Calculated properties

## ordered Sc0.8Al0.2N (space group #12)
DFT (PBEsol) results
lowest zone-center optical phonon frequency (negative if imaginary): 205.2 cm⁻¹

## SrPbTi2O6 (space group #25)
MACE-MPA-0 (machine-learned potential) results
lowest zone-center optical phonon frequency (negative if imaginary): 67.32 cm⁻¹

## antiperovskite Na3OCl, +1% isotropic strain within the (001) plane
DFT (r2SCAN) results
lowest zone-center optical phonon frequency (negative if imaginary): 70.04 cm⁻¹
ε_∞ (isotropic average): 2.652
zero-frequency electronic refractive index (directional average): 1.629
optical anisotropy Δn (n_e − n_o): -0.003

## FeAsI (space group #31)
PBEsol+U results
lowest zone-center optical phonon frequency (negative if imaginary): 113.1 cm⁻¹

## isoferroplatinum (FePt3)
DFT (PBE) results
remark: not the ground state
lowest zone-center optical phonon frequency (negative if imaginary): 102.2 cm⁻¹

## Ga2SeS (space group P63mc)
PBE+D3(BJ) results
lowest zone-center optical phonon frequency (negative if imaginary): 23.85 cm⁻¹

## gallium monotelluride, 2D slab
DFT (PBEsol) results
lowest zone-center optical phonon frequency (negative if imaginary): 43.03 cm⁻¹

## Na6PBi (space group #187), +1.5% isotropic strain within the (0001) plane
DFT (PBEsol) results
lowest zone-center optical phonon frequency (negative if imaginary): 50.70 cm⁻¹

## zinc metasilicate (space group #155)
SevenNet-0 (machine-learned potential) results
lowest zone-center optical phonon frequency (negative if imaginary): 72.97 cm⁻¹

## lanthanum yttriate (space group #156), +1% isotropic strain within the (0001) plane
DFT (PBEsol) results
lowest zone-center optical phonon frequency (negative if imaginary): 119.6 cm⁻¹
ε_∞ (isotropic average): 4.720
zero-frequency electronic refractive index (directional average): 2.173
optical anisotropy Δn (n_e − n_o): -0.032

## SbScSe2Te (space group #160)
PET-OMAD-S+D3(BJ) (machine-learned potential) results
lowest zone-center optical phonon frequency (negative if imaginary): 55.82 cm⁻¹

## ZnGaPS (space group R3m), -1.5% biaxial strain in the (0001) plane
DFT (PBEsol) results
lowest zone-center optical phonon frequency (negative if imaginary): 69.00 cm⁻¹
ε_∞ (isotropic average): 8.109
zero-frequency electronic refractive index (directional average): 2.848

## HfTaO4 (space group #14)
SevenNet-0 (machine-learned potential) results
lowest zone-center optical phonon frequency (negative if imaginary): -32.83 cm⁻¹

## yttrium sesquioxide (space group #164), same cell size and shape as La2O3
DFT (PBEsol) results
lowest zone-center optical phonon frequency (negative if imaginary): -71.52 cm⁻¹

## Al2CoCu (space group #123), under uniaxial strain of +0.8% in the [110] direction
DFT-LDA results
lowest zone-center optical phonon frequency (negative if imaginary): 165.1 cm⁻¹

## VWO5 (space group #107)
CHGNet 0.3.0 (machine-learned potential) results
lowest zone-center optical phonon frequency (negative if imaginary): -216.2 cm⁻¹